First-principles data

Sc3Al2N5 (I4/mmm) | DFT-PBEsol | theoretical density: 4.238 g/cc | mean NN distance: 2.042 angstrom | lattice parameter a: 3.088 angstrom | unit-cell edge length c: 21.28 angstrom | average distance from the Al site to its 6 nearest neighbors: 2.119 angstrom
Pb$_8$CdAu (C222) | DFT-PBEsol | theoretical density: 11.37 g/cc | mean NN distance: 2.956 angstrom | lattice parameter a: 6.916 angstrom | lattice parameter b: 11.97 angstrom | unit-cell edge length c: 6.939 angstrom | average distance from the Pb site to its 4 nearest neighbors: 3.106 angstrom